Computed values

Task: estimate the r2SCAN+rVV10 result for Rb3TaTe2S2 (Fmm2, orthorhombic).
Answer: nearest neighbours (Ta–S) 2.25 Å, nearest neighbours (Ta–Te) 2.66 Å and nearest neighbours (Rb–S) 3.30 Å

Task: estimate the r2SCAN meta-GGA result for Sc7Ir2Te2 (Imm2, orthorhombic) (remark: metallic, and in good metals electrons carry most of the heat).
Answer: bulk over shear modulus 2.40, longitudinal sound speed 4.50 km/s, transverse sound speed 2.33 km/s, mean sound speed 2.61 km/s, Debye temperature 277 K and minimum lattice thermal conductivity 0.65 W/(m K)